According to DFT-PBEsol, Ti3YO6 (space group R3) (remark: doubtful: it includes the strain energy of another functional's geometry) has an energy relative to the composition-weighted average of Y2O3 and Ti2O3 in their R-3c forms of 80.33 meV atom⁻¹.